Simulation summary

Task: estimate the transition-state theory on optB88-vdW//r2SCAN+rVV10 result for the reaction [C2H5S]* + Hf(NMe2)4 → NMe2* + [C2H5S]Hf(NMe2)3 (Hf(NMe2)4 = tetrakis(dimethylamido)hafnium) at a full inhibitor layer of diethyl disulfide (bound by Et2S2 → 2 C2H5S*; 2.5 per nm²), less one molecule per cell, on clean (0001) facet of Ru (1.57 nm² slab cell, gas phase at 10 Pa) (remark: not checked against measurements; an unconfirmed saddle; the separated products may be too high; with estimated vibrations).
Answer: common logarithm of the net per-site reaction rate in s⁻¹ at 150 °C, competition from other reactions ignored -11.7, common logarithm of the net per-site reaction rate in s⁻¹ at 250 °C, competition from other reactions ignored -8.9 and common logarithm of the net per-site reaction rate in s⁻¹ at 350 °C, competition from other reactions ignored -7.0

Task: estimate the transition-state theory on rev-vdW-DF2//r2SCAN+rVV10 result for the reaction O-[C3H7Cl2Si]* + HfCl4 → O-HfCl3* + [C3H7Cl2Si]Cl* at a full inhibitor layer of trichloro(propyl)silane (bound by Si(nPr)Cl3 + H* → SiC3H7Cl2* + HCl; 2.5 per nm²), less one molecule per cell, on a-HfO₂ slab with 6.7 surface OH per nm² (1.19 nm² slab cell, gas phase at 10 Pa) (remark: not checked against measurements; an unconfirmed saddle; one patch of a glass that a learned potential made; the product can fall back, so it assumes a further step that takes 1 s; with estimated vibrations).
Answer: common logarithm of the net per-site reaction rate in s⁻¹ at 150 °C, competition from other reactions ignored -13.9, common logarithm of the net per-site reaction rate in s⁻¹ at 250 °C, competition from other reactions ignored -11.6 and common logarithm of the net per-site reaction rate in s⁻¹ at 350 °C, competition from other reactions ignored -11.7